Ta3NbMo4 (space group P4/mmm), Ti substituting for Ta (site 3 of 3), 1 in 12
functional: r²SCAN
near-Fermi-level density of states (DOS, window half-width ≈ 0.4 eV): 0.779 states/eV per atom

alpha-Ti (space group P63/mmc), (10-11) surface, 19.8 Å film
functional: r²SCAN
mean nearest-neighbour (NN) spacing: 2.842 Å
height difference between the highest and lowest nuclei in the film: 18.03 Å
shortest nearest-neighbor distance: 2.801 Å

Sr2Zr2Sb2OF2 (space group I4/mmm), (100) surface, 4.3 Å film
functional: HSE
ionization potential (IP): 3.27 eV

NiCu2Sn4 (space group C2/m), (001) surface, 15.4 Å film
functional: GGA-PBEsol
near-Fermi-level density of states (DOS, window half-width ≈ 0.2 eV): 0.404 states/eV per atom

HfN2Zn(11-20) surface (space group P3m1), 4.8 Å film
functional: HSE
calculated smallest direct gap: 2.940 eV

Ga5HfMg2(100) surface (space group I4/mmm), 8.0 Å film
functional: r²SCAN
surface energy: 0.98 J m⁻²

copper gallium ditelluride(11-20) surface (space group P3m1), 4.2 Å film
functional: PET-OMat-S (machine-learned potential)
surface energy: 0.20 J m⁻²

Mo9Ta2(001) surface (space group P-1), 13.6 Å film
functional: HSE
near-Fermi-level density of states (DOS, window half-width ≈ 0.2 eV): 0.573 states/eV per atom

ZrCo2P2 (space group P-3m1), (11-20) surface, 5.4 Å film
functional: HSE
electron work function: 4.34 eV

BaScIrO6 (space group P312), neutral Sc interstitial, 27-atom cell, from the pure elements
functional: HSE
remark: doubtful: it includes the strain energy of another functional's geometry
E_form: -11.18 eV

AlCMoNb (space group P6_3mc), chromium-for-molybdenum substitution (Cr(Mo)), 1 in 8
functional: r²SCAN
near-Fermi-level density of states (DOS, window half-width ≈ 0.4 eV): 0.452 states/eV per atom

BeZn3Te3S (space group R3m)
functional: r²SCAN
B0: 58 GPa

CaPbZn, (10-10) surface slab, about 12 Å thick, with Hg for the outermost Zn
functional: HSE
near-Fermi-level density of states (DOS, window half-width ≈ 0.2 eV): 0.407 states/eV per atom

Cu2Sn3(0001) surface (space group R-3c), 5.2 Å film
functional: BEEF-vdW
electron work function: 4.19 eV

Cr10ReW (space group P-1)
functional: HSE
calculated band gap: 0.00 eV

Cu2Se4Si(101) surface (space group I-42m), 14.2 Å film
functional: WC
near-Fermi-level density of states (DOS, window half-width ≈ 0.2 eV): 0.727 states/eV per atom

AsLaNZn(11-20) surface (space group P6_3mc), 10.0 Å film
functional: r²SCAN+SOC
remark: doubtful: it includes the strain energy of another functional's geometry
surface energy: 0.77 J m⁻²

Al12Cr, (001) surface slab, about 8 Å thick
functional: HSEsol
calculated band gap: 0.00 eV

LuNaRhSb (space group Imm2)
functional: GGA-PBEsol
GH: 46.79 GPa
polycrystalline Young's modulus (Hill): 120.9 GPa
ν_VRH: 0.292
isotropic aggregate VP: 4.102 km/s
polycrystalline shear wave velocity: 2.225 km/s
θD from elastic constants: 279.2 K

In6Pt7RhSc2 (space group Pm)
functional: HSE
formation energy per atom: -0.84 eV atom⁻¹

Ge4La2Pd3Zn (space group C222), indium-for-germanium substitution (In(Ge)) (site 2 of 3), 1 in 12
functional: GGA-PBEsol
near-Fermi-level density of states (DOS, window half-width ≈ 0.4 eV): 0.425 states/eV per atom

Sb3O4Cl (space group P2/c), neutral Cl vacancy, 32-atom cell
functional: TASK
total spin magnetic moment of the cell: 1.004 μ_B

BiGaIr2Nb2 (space group I-42d)
functional: HSE
remark: doubtful
harmonic average of the effective mass of holes over crystal directions: 0.527 m_0

CoGaMnRu (space group F-43m)
functional: r²SCAN
length of lattice vector a: 5.841 Å

GeSi2Sn (space group Fmm2), boron-for-silicon substitution (B(Si)), 1 in 16
functional: HSE
calculated energy gap between occupied and unoccupied states: 0.000 eV
calculated widest band gap in the vicinity of the Fermi level: 0.282 eV

Cl6MgRbRh (space group P312)
functional: TM
remark: doubtful
electron effective mass m*: 5.80 m_0

BaPdNiZn (space group R3m)
functional: r²SCAN
length of lattice vector a: 4.344 Å
c-axis length: 16.37 Å

In3La12Mg (space group P4/mmm), neutral lanthanum vacancy (V(La)) (site 1 of 5), 32-atom cell, from the pure elements
functional: HSE
remark: doubtful: it includes the strain energy of another functional's geometry
E_form: 0.70 eV

Ge4S2SeTe (space group R3m), neutral sulfur-on-selenium antisite (S(Se)), 32-atom cell, from the pure elements
functional: LDA
remark: doubtful: it includes the strain energy of another functional's geometry
E_form: -0.08 eV

MgNiSi3 (space group I4mm), neutral Si vacancy (5-fold site), 25-atom cell, from the pure elements
functional: GGA-PBEsol
E_form: 1.40 eV

CuFe2Hf3(110) surface (space group P4/mmm), 8.7 Å film
functional: HSE
remark: doubtful: it includes the strain energy of another functional's geometry
surface energy: 2.29 J m⁻²

AlN6Sc4Y (space group P3m1), neutral yttrium vacancy (V(Y)), 48-atom cell
functional: OFR2
remark: doubtful: the moment doesn't fit the electron count, so bands are partly filled on this k-mesh
total spin magnetic moment of the cell: 1.367 μ_B
largest local magnetic moment (spin contribution): 0.131 μ_B